Simulation summary

Sb2AsSe2 in C2/m, (10-1) surface, ending in Sb over Se and As by r²SCAN+rVV10 => perpendicular relaxation of the outermost antimony atoms away from the slab's central plane -0.45 angstrom
BaBiBS4 in C2/m, F on S's site, site 8j at 0.14 0.25 0.57 by r²SCAN with HSE06 band edges => no. of unpaired electrons for defect charge +1 0.00, no. of unpaired electrons for defect charge 0 1, no. of unpaired electrons for defect charge -1 0.00
monoclinic Ga2O3, Cu_i by HSE06 => double donor level (2+/+) above E_v 1.33 eV, double donor level (2+/+) below E_c 2.88 eV, donor level (+/0) above E_v 4.18 eV, donor level (+/0) below E_c 0.03 eV
GaAs, S_As-S_As associate by HSE06 (remark: the host may rearrange around S_As–S_As(0)) => binding energy E_b (n-type limit, E_F = E_c, positive means attraction) 0.12 eV, binding energy E_b (neutral defects, positive means attraction) 0.12 eV
beta-GaSe, hole trapped by its own lattice distortion by r²SCAN+rVV10 (remark: no self-trapped carrier was found) => self-trapping energy 0.00 eV
α-SnO, V_O-Na_Sn associate by r2SCAN => binding energy E_b (Na_Sn^- + V_O^2+ ⇌ (Na_Sn–V_O)^+, positive means attraction) 0.63 eV
calcium-ferrite-type CaCr2O4, (101) slab, terminated by O over O and Cr, from the bulk band edges by HSE06 => valence band maximum below the vacuum level 6.8 eV
In3AsSe6 in #2, V_Se, site 2i at 0.26 0.95 0.09, in the growth that favours it most by r²SCAN+rVV10 with HSE06 band edges (remark: further charges may be stable) => midgap formation energy 1.20 eV